r2SCAN with spin–orbit coupling predicts that mobile electrons in RbSc(SeO3)2 (P63mc) has a peak thermoelectric power factor per relaxation time at 300 K of 30 ×10¹⁰ W/(m K² s), a peak thermoelectric power factor per relaxation time at 600 K of 39 ×10¹⁰ W/(m K² s) and a peak thermoelectric power factor per relaxation time at 900 K of 38 ×10¹⁰ W/(m K² s). r2SCAN+rVV10 predicts that C5H6O4 (P-1) has a mean force-constant self-term for C of 838 N/m, a mean force-constant self-term for H of 220 N/m and a mean force-constant self-term for O of 498 N/m. DFT-r2SCAN predicts that Cr2ZrO8 (Pmn21) has an ion-clamped dielectric constant of 3.72, a lattice contribution to the permittivity ε_latt of 10.4, a n of 1.93, a birefringence δ of 0.125, a sub-bandgap reflectance of 0.100 and an electronic polarizability volume of 21.6 Å³ per formula unit. r2SCAN with spin–orbit coupling gives electrons in beta-SnS (Cmcm) (remark: The undoped crystal's own electrons and holes change the coefficient by 10 μV/K or more up to 10¹⁸ per cm³ at 600 K and up to 10¹⁹ at 900 K, and the second set's often at heavier doping and lower temperature too. Those values, of which some even have their sign reversed, hang on the gap, and on giving electrons and holes the same relaxation time. r2SCAN usually makes a gap too narrow. HSE06 gives these bands a gap of 0.55 eV) a peak thermoelectric power factor per relaxation time at 300 K of 9.9 ×10¹⁰ W/(m K² s), a peak thermoelectric power factor per relaxation time at 600 K of 35 ×10¹⁰ W/(m K² s) and a peak thermoelectric power factor per relaxation time at 900 K of 73 ×10¹⁰ W/(m K² s).